DFT results

Q: What does DFT-r2SCAN give for polar orthorhombic (Pca21) ZrO2 (monodomain (001) film at a biaxial strain of -3%, Voigt axes set with 1 on the long axis and 3 on the polarization vector counted from the fluorite structure) (remark: not checked against measurements)?
A: The piezoelectric tensor element e31 is -0.72 C m⁻², the piezoelectric tensor element e32 is -2.09 C m⁻², the piezoelectric tensor element e15 is -0.01 C m⁻² and the piezoelectric tensor element e24 is 0.91 C m⁻².

Q: What does rev-vdW-DF2 give for an ordered monolayer of the aminosilane C8H21NSi (O-H* + R-SiMe2(NMe2) → O-SiMe2R* + HNMe2, R = butyl) on silanol-terminated alpha-quartz SiO2(0001) (9.7 OH nm⁻², all geminal) (surface density 2.44 molecules per nm², 2 in each cell) (remark: not checked against measurements)?
A: The energy change per molecule on reaction of the gas with the uncoated surface (negative if energy is released) is -0.80 eV and the energy change per unit area on reaction of the gas with the uncoated surface (negative if energy is released) is -1.9 eV/nm².

Q: What does optB88-vdW//rev-vdW-DF2 give for HMe-amd adsorbed on Rh(111) (HMe-amd: N,N'-dimethylacetamidine) (remark: the same calculation in rev-vdW-DF2 missed its lab check)?
A: The binding energy to the surface (negative if bound) is -2.04 eV and the reaction energy to form it from the gases CH4, NH3 and H2 is 2.45 eV.

Q: What does DFT-PBEsol give for diffusion of interstitial carbon in monoclinic hafnium dioxide (path: the lowest for long-range travel within one plane, charge -2) (remark: not checked against measurements)?
A: The diffusion energy barrier is 2.10 eV.

Q: What does ωB97M-V//ωB97X-D3(BJ) give for the gas-phase dissociation MoCl2(NCMe)⁺ (rearranged) → MoCl(NCMe)⁺ + Cl (NCMe: acetonitrile) (remark: not checked against measurements)?
A: The dissociation energy at 0 K is 3.49 eV.

Q: What does r2SCAN-D4/SMD//B3LYP-D4 give for the SiH(OH)(NH2)(SiH3) + H2O reaction yielding Si(OH)2(NH2)(SiH3) + H2 in water (1 M undissociated species in pure water, implicit solvent only) (remark: checked against only a few measurements)?
A: The reaction free energy at 25 °C is -93.0 kJ/mol.

Task: estimate the r2SCAN+rVV10 result for a supported cluster of 3 iridium atoms on bare β-Si3N4(0001) (most stable isomer not lying flat on the surface) (remark: the surface is metastable, as it has a lower form).
Answer: minimum Ir-Ir interatomic distance in the cluster 2.36 Å, shortest adsorbate–N(surface) distance 1.99 Å, sum of the Bader charges of the cluster atoms -0.17 e, μ_spin(cluster), Hirshfeld 2.7 μB and adhesion energy of the cluster to the support, without cluster relaxation energy (positive = attractive) 9.59 eV

Q: What does ωB97X-D3(BJ) give for gaseous SbH2Et (name: ethyldihydridoantimony)?
A: The E_ZPE is 2.165 eV.

Q: What does ωB97M-V//PBE0-D3(BJ) give for the gas-phase reaction Y(NEt2)3 + H2O → Y(NEt2)2(OH) + HNEt2 (remark: not checked against measurements)?
A: The molar enthalpy of reaction, Δ_rH_m, at 298 K is -67.4 kJ/mol, the Gibbs free energy change of the reaction at 298 K and 1 bar is -84 kJ/mol, the Gibbs free energy change of the reaction at 500 K and 1 bar is -97 kJ/mol and the Gibbs free energy change of the reaction at 700 K and 1 bar is -110 kJ/mol.

Q: What does PBE0-D3(BJ)//ωB97X-D3(BJ) give for O-atom loss on electron ionization of gaseous SeOF4 (products: SeF4⁺ + O + 2 e⁻) (remark: not checked against measurements)?
A: The thermochemical threshold Eth(0 K) is 14.04 eV.

Task: estimate the DD-r2SCAN result for a hydrogen interstitial adjacent to a nitrogen-on-carbon substitution in 4H-carborundum (#186) (at a cubic (k) C lattice site, total spin moment 1 μB in the +1 charge state and 0 μB in the 0 charge state) (remark: one charge is never the lowest (negative U); such values missed their lab check).
Answer: lattice relaxation energy in charge state +1, starting from the relaxed structure of charge state 0 0.67 eV, mean number of phonons emitted (Huang–Rhys factor) on relaxing in charge state +1 from the charge 0 geometry 10, effective phonon energy ħΩ in charge state +1, along the +1/0 configuration coordinate 60 meV, lattice relaxation energy in charge state 0, starting from the relaxed structure of charge state +1 0.89 eV, mean number of phonons emitted (Huang–Rhys factor) on relaxing in charge state 0 from the charge +1 geometry 11 and effective phonon energy ħΩ in charge state 0, along the +1/0 configuration coordinate 75 meV

Q: What does ωB97M-V//ωB97X-D3(BJ) give for gaseous WCl5(OiPr) (name: pentachloro(isopropoxo)tungsten)?
A: The W 5d character of the excess-electron orbital in the relaxed anion is 64 %, the Cl 3p character of the excess-electron orbital in the relaxed anion is 33 % and the excess-electron orbital RMS radius (optimised anion) is 1.8 Å.

Task: estimate the rev-vdW-DF2 on r2SCAN+rVV10 geometries result for one He atom in amorphous InGaZnO4 (at one cell's lowest site, centred 2.2 Å from the nearest atom of the undisturbed glass, closest contact He to O 2.32 Å) (remark: not checked against measurements; a learned potential made the glass).
Answer: solution energy (relative to the free gas, negative if bound) 0.43 eV

Task: estimate the r2SCAN+rVV10 result for t-phase Hf0.5Zr0.5O2 (P42/nmc) doped with 3.12% Ta (cation-site basis) and 1.56% N (anion-site basis) (cell and ions relaxed to zero stress, single Zr16Hf15TaO63N SQS cell) (remark: not checked against measurements).
Answer: BH 189 GPa and Hill-averaged shear modulus 66 GPa

Task: estimate the RPBE on r2SCAN+rVV10 geometries result for single Sb atom on freestanding graphene containing a V6 pore (one missing hexagon) (remark: the same calculation in r2SCAN+rVV10 missed its lab check).
Answer: adsorption energy at the most stable site, relative to the isolated atom (positive = bound) 5.34 eV and ΔE_min (ref. adatom on pristine sheet) -5.43 eV

Q: What does RPBE//r2SCAN+rVV10 give for the etch step *AlF + *F → AlF2(g) (the Al is an adatom, and takes F from the terrace) on Al(111) with 8.2 F per nm² on its terrace (1.10 nm² cell) (remark: not checked against measurements; other bonds change too; the initial surface has a lower form; the open-shell product is less sure)?
A: The reaction energy including product desorption is 0.42 eV.